cubic perovskite SrTiO$_3$, zinc at an interstitial site ($\mathrm{Zn_{i}}$) by a hydrogen-like model (on r2SCAN's band mass) (remark: a hydrogen-like estimate) => position of the defect's donor level below E$_{CBM}$ 0.00 eV, trap depth of the deepest defect level, relative to the nearest band edge 0.00 eV
tetragonal Zr$_8$N$_5$ [P-4m2, tetragonal], (201) slab by r2SCAN+rVV10 => γ$_{surf}$ 2.26 J/m2
ScTi2N2 [Immm], (103) surface by r²SCAN => r2SCAN-calculated energy of nondissociative adsorption of NH$_3$ -0.81 eV
monoclinic Ba$_2$SiTe$_4$ [P2$_1$/m, monoclinic] by r²SCAN => total magnetic moment per atom 0.00 μ_B/atom
corundum-type Mg$_4$Ta$_2$O$_9$ by r²SCAN => proportion of the equilibrium crystal habit covered by {0001} faces 15.8 %
cubic WMn$_3$Ni$_{12}$ [Im-3m, cubic], (111) slab, slab: large by r²SCAN => E$_{ad}$ of H using r²SCAN -0.73 eV, E$_{ad}$ of Cl using r²SCAN -1.73 eV, E$_{ads}$(H) − E$_{ads}$(Cl) (r2SCAN) 1.01 eV
orthorhombic MgHg$_2$S$_3$ [Imm2, orthorhombic], hydrogen at an interstitial site ($\mathrm{H_{i}}$) by the study of a defect (r2SCAN+rVV10, against HSE06's band edges) => ΔE$_f$ of the defect at midgap under optimal growth conditions for its formation 0.73 eV
Ca5Ga6O14 [Cmc21] by the study of doping limits (r2SCAN, against HSE06's band edges) => CBM energy minus n-type Fermi-level pinning energy 0.30 eV, p-type dopability limit above the valence band edge 1.25 eV